Simulation summary

t-Hf₀.₅Zr₀.₅O₂ (space group P42/nmc) co-doped with 3.12% Y and 3.12% Sc on cation sites plus 1.56% compensating V_O per O site, unstressed, disorder represented by a single Hf₁₅Zr₁₅YScO₆₃ quasirandom cell by PBEsol (remark: not checked against measurements) -> ⟨ε_∞⟩ 5.33
tetragonal (P42/nmc) Hf0.5Zr0.5O2 with Ga on 6.25% of the cation sites and compensating vacancies on 1.56% of the O sites, clamped to the polar phase's (001) plane at -3% biaxial strain, in its own lowest orientation, one quasi-random Hf15Zr15Ga2O63 cell by r²SCAN+rVV10 (remark: not checked against measurements) -> ⟨ε_∞⟩ 4.85
tetragonal (P42/nmc) Hf0.5Zr0.5O2 with La on 6.25% of the cation sites and P on 6.25% of the cation sites, stress-free, one quasi-random Hf14Zr14La2P2O64 cell by r²SCAN+rVV10 (remark: not checked against measurements; the tetragonal cell is distorted, and is tetragonal only on average; the cell is held, and may deform if free) -> ⟨ε_∞⟩ 4.74
t-ZrO₂ (space group P42/nmc) co-doped with 6.25% Y and 6.25% Sc on cation sites plus 3.12% compensating V_O per O site, unstressed, disorder represented by a single Zr₂₈Y₂Sc₂O₆₂ quasirandom cell by r2SCAN (remark: not checked against measurements) -> ⟨ε_∞⟩ 4.97
polar orthorhombic (Pca21) ZrO2 with La on 6.25% of the cation sites and compensating vacancies on 1.56% of the O sites, with the dopants filling adjacent cation planes in turn, normal to the polar phase's c axis, stress-free, Zr30La2O63 cell by PBEsol (remark: not checked against measurements) -> ⟨ε_∞⟩ 5.47
P42/nmc-phase Hf₀.₅Zr₀.₅O₂ whose cation sites are 6.25% Co and whose O sites are 3.12% vacant, the vacancies compensating the dopant, unstressed, disorder represented by a single Hf₁₅Zr₁₅Co₂O₆₂ quasirandom cell by r²SCAN+rVV10 (remark: not checked against measurements) -> ⟨ε_∞⟩ 4.90
P42/nmc-phase ZrO₂ whose cation sites are 6.25% Gd and whose O sites are 1.56% vacant, the vacancies compensating the dopant, Zr₃₀Gd₂O₆₃ SQS supercell, one configuration, matched to the polar phase's (001) plane at -2% biaxial strain, own lowest-energy orientation by r2SCAN (remark: not checked against measurements) -> ⟨ε_∞⟩ 5.04
polar Pca2₁ Hf₀.₅Zr₀.₅O₂ containing Be on 3.12% of cation sites together with compensating O-site vacancies on 1.56% of O sites, unstressed, disorder represented by a single Zr₁₆Hf₁₅BeO₆₃ quasirandom cell by LDA (remark: not checked against measurements) -> ⟨ε_∞⟩ 5.23
monoclinic (P21/c) HfO2 with Sr on 9.38% of the cation sites and compensating vacancies on 4.69% of the O sites, stress-free, one quasi-random Hf29Sr3O61 cell by LDA (remark: not checked against measurements) -> ⟨ε_∞⟩ 4.79
monoclinic (P21/c) HfO2 with Al on 3.12% of the cation sites and V on 3.12% of the cation sites, stress-free, one quasi-random Hf30AlVO64 cell by r²SCAN+rVV10 (remark: not checked against measurements) -> ⟨ε_∞⟩ 4.68
Sr-doped monoclinic Hf₀.₅Zr₀.₅O₂ (P21/c) with Sr on 9.38% of cation sites and charge-compensating vacancies on 4.69% of O sites, unstressed, disorder represented by a single Zr₁₅Hf₁₄Sr₃O₆₁ quasirandom cell by HSE06 (remark: not checked against measurements) -> ⟨ε_∞⟩ 4.24
polar orthorhombic Hf₀.₅Zr₀.₅O₂ (space group Pca2_1) with 6.25% of the cations replaced by Ca and 12.5% by Nb, unstressed, disorder represented by a single Hf₁₃Zr₁₃Nb₄Ca₂O₆₄ quasirandom cell by LDA (remark: not checked against measurements) -> ⟨ε_∞⟩ 5.49